the reaction Ru(Me-amd)2(CO)2* + O* → Ru(Me-amd)(CO)2* + CH3NC(CH3)(O)NCH3* on Ru(0001) (Me-amd: N,N'-dimethylacetamidinate) was studied in RPBE//rev-vdW-DF2 (remark: this method puts whole depositions too far uphill), where its energy change of the surface reaction, each species adsorbed on its own equals -0.02 eV.
Within HISS, N on O's site in amorphous Ga-Zn oxide (Ga:Zn = 2:1) (at an O site originally bonded to Ga at 1.84 Å, Ga at 1.86 Å, Ga at 1.89 Å) (remark: a learned potential made the glass; not checked against measurements, and a related check on crystals missed; a single hole may be bound too weakly; one site in one model) is found to have a correlation energy U of 0.58 eV.
Within harmonic transition-state theory on optB88-vdW//rev-vdW-DF2, the bond scission of adsorbed CH2C that gives CHC* and H* on rhodium (211) (remark: the same calculation in rev-vdW-DF2 missed its lab check on barriers) is found to have a log10 of the forward rate constant in s⁻¹ at 200 °C of 10.2, a log10 of the forward rate constant in s⁻¹ at 300 °C of 10.6, a log10 of the forward rate constant in s⁻¹ at 400 °C of 11.0 and a 300 °C reverse rate constant per site at unit coverages, log10(k/s⁻¹) of 5.9.
the gas-phase reaction LaCp2(NMe2) → LaCp2 + NMe2 was studied in a collision-limit estimate on ωB97M(2)//PBE0-D3(BJ) (remark: not checked against measurements), where its log10 of an upper bound on the high-pressure rate constant in s⁻¹ at 200 °C equals -18.7, its log10 of an upper bound on the high-pressure rate constant in s⁻¹ at 300 °C equals -12.1 and its log10 of an upper bound on the high-pressure rate constant in s⁻¹ at 400 °C equals -7.6.
Within r2SCAN ΔSCF on r2SCAN+rVV10 geometries, a C atom (bonded to H and 2 C; one of 2 alike) of intact adsorbed Pt(MeCp)Me3 on bare NiSi (010) substrate (Pnma axes, b < a, c) (areal coverage of 0.89 per square nanometer) (remark: its lab check passed, but had no case like this; the thin slab distorts; the surface is metastable, as it has a lower form; partly dissociated, with a bond stretched by over 18%; at best metastable, as a reacted form is lower) is found to have a C 1s binding energy (referenced to the Fermi level, calibrated to one measured line) of 283.96 eV.
Within r2SCAN+rVV10, polar orthorhombic Hf0.5Zr0.5O2 (No. 29) with 9.38% of the anions replaced by N and 4.69% of the O sites vacant to balance charge (stress-free, one Hf16Zr16O55N6 SQS, monodomain, 1 = long axis, 3 = polarization direction with fluorite as the nonpolar reference) (remark: not checked against measurements; a more distorted form of the stress-free polar phase is lower) is found to have a piezoelectric coefficient e33 of -0.79 C m⁻², a piezoelectric coefficient e31 of -0.36 C m⁻², a piezoelectric coefficient e32 of -0.92 C m⁻², a piezoelectric coefficient e15 of 0.03 C m⁻² and a piezoelectric coefficient e24 of 0.60 C m⁻².
The etch step (*O)2(*SiCl)SiCl + HCl(g) → (*O)2SiCl2 + *SiHCl (HCl breaking the Si-Si dimer bond; O inserted in two of its back bonds) on Si(100) 2×1 with both atoms of every dimer bearing one Cl (1.18 nm² supercell) was studied in r2SCAN+rVV10, where its zero-point energy contribution to the activation energy from the adsorbed state equals -0.04 eV, its ZPVE correction to the saddle-point energy relative to isolated reactants equals -0.02 eV, its ZPE correction to the adsorption energy before reaction equals 0.02 eV and its zero-point correction to ΔEr, infinitely separated reactants to product equals 0.09 eV.
the gas-phase silylation Ta((CH3)3CN)(N(CH3)2)3 + SiH4 → Ta((CH3)3CN)(N(CH3)2)2(SiH3) + HN(CH3)2 was studied in transition-state theory with Eckart tunneling on PW6B95-D3(BJ)//ωB97X-D3(BJ) (remark: not checked against measurements), where its log10 of the high-pressure-limit rate constant (cm³ molecule⁻¹ s⁻¹) at 100 °C equals -29.7, its log10 of the high-pressure-limit rate constant (cm³ molecule⁻¹ s⁻¹) at 200 °C equals -26.1, its log10 of the high-pressure-limit rate constant (cm³ molecule⁻¹ s⁻¹) at 300 °C equals -23.7 and its log10 of the high-pressure-limit rate constant (cm³ molecule⁻¹ s⁻¹) at 400 °C equals -21.9.
isolated Pd atom on a suspended pristine 1T-PtSe2 monolayer (activated state for permeation through the membrane) was studied in r2SCAN+rVV10, where its out-of-plane distance from the center plane of the sheet equals 0.31 Å, its Bader charge on the Pd atom equals 0.15 e, its local magnetic moment on the Pd atom from Hirshfeld partitioning equals 0.00 Bohr magnetons, its net spin moment equals 0 Bohr magnetons, its nearest-neighbour Pd–Se distance equals 2.35 Å and its nearest-neighbour Pd–Pt distance equals 2.61 Å.
A Zn atom (bonded to 4 O; 3.93 Å from the defect) at interstitial H (charge -1; as H on metal; nearest metals Ga at 1.6 Å, Zn at 2.9 Å, Ga at 3.2 Å, In at 3.2 Å and Ga at 3.3 Å) in amorphous InGaZnO4 was studied in r²SCAN (remark: such values missed their lab check; a learned potential made the glass; usually not the lowest form at this charge), where its C_Q(⁶⁷Zn) equals 15.9 MHz and its η (EFG) equals 0.49.
Within r2SCAN+rVV10, the reaction Ti-O + H2O → Ti-OH + H-O of one molecule with one Ti-O bond in amorphous SrTiO3 (lowest found in a search over such bonds) (remark: this method missed its lab check on reaction energies; a learned potential made the glass; the search is unsure in glasses with a metal; the attacked bond doesn't fully break) is found to have a ΔEr with respect to the isolated gas molecule and the empty glass host (exothermic if < 0) of -1.39 eV.
the gas-phase dissociative ionization e⁻ + SiHEt → SiH + C2H5⁺ + 2 e⁻ was studied in B2GP-PLYP-D3(BJ)//ωB97X-D3(BJ) (remark: not checked against measurements), where its thermochemical threshold at 0 K equals 10.92 eV.
The reaction Mo(NMe2)4 → C8H23MoN4* + H* (by C-H scission, on the surface's metal atoms; Mo(NMe2)4 = tetrakis(dimethylamido)molybdenum) on clean (100)-oriented TiN surface (surface cell area 1.16 nm²) was studied in rev-vdW-DF2//r2SCAN+rVV10 (remark: r2SCAN+rVV10 missed its lab check on barriers; crowded by its periodic images; the path was followed in a higher electronic state), where its activation barrier from the adsorbed state equals 0.07 eV and its energy of the transition state with respect to the separated reactants equals -2.44 eV.
the bond scission of adsorbed AlBr2 that gives AlBr* and Br* on molybdenum (111) was studied in rev-vdW-DF2 (remark: this method missed its lab check), where its transition-state energy relative to the adsorbed reactant equals 0.08 eV.
Within HSE06 on r2SCAN+rVV10 geometries, Nd-doped polar orthorhombic ZrO2 (Pca2₁) with Nd on 6.25% of cation sites and charge-compensating vacancies on 1.56% of O sites (film orientation (111), 0% biaxial strain, Zr30Nd2O63 simulation cell, one quasi-random structure) (remark: not checked against measurements; 4f levels left out) is found to have a calculated band gap Eg (counting any defect levels) of 4.82 eV.
The ligand transfer F* + Sn(acac)2 → acac* + SnF(acac), which hands acac to a top Si atom (originally bonded to 3 N and 1 F) on (0001)-oriented β-Si3N4 with a mixed surface termination of F (6.0 per nm²) and NH (6.0 per nm²) (1.50 nm² supercell) was studied in ωB97M-V//r2SCAN+rVV10 (remark: not checked against measurements), where its initial-state adsorption energy E_ads (negative values indicate binding) equals -0.79 eV, its E(adsorbed products) − E(separated reactants) equals -0.47 eV and its reaction energy from the separated reactants to the separated products, in the surface's lowest form found equals 0.26 eV.